DFT-r2SCAN gives Na$_2$MgUS$_4$ (P2/m, #10) a m$_e$* of 3.00 m₀.